Simulation summary

Compound & System & Theory & Remark & net spin magnetization summed over all In sites [electrons] & net spin magnetization summed over all O sites [electrons] & net spin magnetization summed over all Zn sites [electrons] \\
\hline
cubic In$_{2}$O$_{3}$ & Zn$_\text{In}$ defect, charge 0, spin 1/2, on the In site with 6 O at a mean 2.19 Å, about C2 symmetry & HSE06 & a lower, rearranged state exists & -0.03 & 1.02 & 0.01 \\